Computed values

With SCAN, we obtain for SnZr2HfO8 in P-42m (remark: doubtful: it includes the strain energy of another functional's geometry) an energy of mixing from Zr3SnO8 and Hf3SnO8 in the P-43m structure of 0.601 meV/atom.